HSE06 gives wurtzite Al0.67Sc0.33N with Ga on 25% of the cation sites (stress-free, one quasi-random Al20Sc16Ga12N48 cell) (remark: not checked against measurements) an a-axis lattice parameter of 3.275 Å and a c of 5.084 Å.

r²SCAN+rVV10 predicts that h-BN-like Al$_{0.67}$Sc$_{0.33}$N with 8.33% La substitution on the cation sublattice, layers constrained to be planar (film constrained in plane to the (0001) net of the wurtzite phase, equibiaxial strain +2%, alloy modeled by one Al$_{28}$Sc$_{16}$La$_4$N$_{48}$ SQS) (remark: not checked against measurements) has an a-axis lattice parameter of 3.396 Å and a c of 4.586 Å.

r²SCAN+rVV10 predicts that ZrO$_2$ (polar orthorhombic Pca2₁) doped with Ni on 9.38% of the cation sublattice and charge-balanced by vacancies on 4.69% of O sites (fully relaxed, single Zr$_{29}$Ni$_3$O$_{61}$ SQS) (remark: not checked against measurements) has an a-axis lattice parameter of 5.211 Å, a unit-cell edge b of 5.073 Å and a c of 5.082 Å.

r²SCAN+rVV10 predicts that rock-salt Al$_{0.67}$Sc$_{0.33}$N doped with 16.7 at.% B (cation basis) (fully relaxed, single Al$_{24}$Sc$_{16}$B$_8$N$_{48}$ SQS) (remark: not checked against measurements) has an a-axis lattice parameter of 4.249 Å.